DFT results

BaAs₂O₆ (space group C2, monoclinic), temperature: 300 / r2SCAN+rVV10 / lattice contribution to the c-axis thermal conductivity at room temperature from Boltzmann transport theory at the r2SCAN level: 0.77 W/(m K)
Cs2CuVTe4 (space group Pca21), temperature: 300 / r2SCAN / lattice contribution to the c-axis thermal conductivity at room temperature from Boltzmann transport theory at the r2SCAN level: 0.21 W/(m K)
caesium iodate (space group Pmn2₁, orthorhombic), temperature: 300 / r2SCAN / lattice contribution to the c-axis thermal conductivity at room temperature from Boltzmann transport theory at the r2SCAN level: 0.84 W/(m K)
MgS (space group F-43m), temperature: 300 / r2SCAN / lattice contribution to the c-axis thermal conductivity at room temperature from Boltzmann transport theory at the r2SCAN level: 43.22 W/(m K)
zinc orthosilicate phase II, temperature: 300 / r2SCAN / lattice contribution to the c-axis thermal conductivity at room temperature from Boltzmann transport theory at the r2SCAN level: 11.12 W/(m K) / κ_lat/α_linear (r2SCAN, 300 K): 4.65 MW/m
Ba₄Ca₂NdAgHf₈O₂₄ (space group Pm, monoclinic), temperature: 300 / r2SCAN / lattice contribution to the c-axis thermal conductivity at room temperature from Boltzmann transport theory at the r2SCAN level: 2.02 W/(m K)
Cs2ZnAlAs2Br (space group I-4m2), temperature: 300 / r2SCAN / lattice contribution to the c-axis thermal conductivity at room temperature from Boltzmann transport theory at the r2SCAN level: 0.66 W/(m K)
Mg₂Pt₃O₈ (space group P6₃mc, hexagonal), temperature: 300 / r2SCAN / lattice contribution to the c-axis thermal conductivity at room temperature from Boltzmann transport theory at the r2SCAN level: 7.35 W/(m K)
ordered ReSe₀.₅S₁.₅ (space group P1̄, triclinic), temperature: 300 / r2SCAN+rVV10 / lattice contribution to the c-axis thermal conductivity at room temperature from Boltzmann transport theory at the r2SCAN level: 8.68 W/(m K)
CuAu-ordered GaAlAs2 (space group P-4m2), temperature: 300 / r2SCAN / lattice contribution to the c-axis thermal conductivity at room temperature from Boltzmann transport theory at the r2SCAN level: 38.89 W/(m K) [experiment: Al0.5Ga0.5As (alloy, F-43m): thermal conductivity = 11 W/(m K) (alloy)]
wurtzite AlAs (space group P63mc), temperature: 300 / r2SCAN / lattice contribution to the c-axis thermal conductivity at room temperature from Boltzmann transport theory at the r2SCAN level: 84.50 W/(m K) [experiment: AlAs (zincblende, F-43m): thermal conductivity = 0.8 W/(cm K)]
cubic yttrium oxide fluoride (space group F4̄3m, cubic), temperature: 300 / r2SCAN / lattice contribution to the c-axis thermal conductivity at room temperature from Boltzmann transport theory at the r2SCAN level: 13.76 W/(m K)
Be3SiAs2Te2 (space group P-4m2), temperature: 300, grain: 100 / r2SCAN+rVV10 / lattice contribution to the c-axis thermal conductivity at room temperature from Boltzmann transport theory at the r2SCAN level: 42.86 W/(m K)
HfTiSnO6 (space group P21/c), temperature: 300 / r2SCAN / lattice contribution to the c-axis thermal conductivity at room temperature from Boltzmann transport theory at the r2SCAN level: 5.94 W/(m K)
aluminium arsenate (space group Cmmm, orthorhombic), temperature: 300, grain: 20 / r2SCAN / lattice contribution to the c-axis thermal conductivity at room temperature from Boltzmann transport theory at the r2SCAN level: 68.40 W/(m K)
ordered Ga₀.₇₅Al₁.₂₅O₃ (space group R3, rhombohedral), temperature: 300 / r2SCAN / lattice contribution to the c-axis thermal conductivity at room temperature from Boltzmann transport theory at the r2SCAN level: 17.84 W/(m K)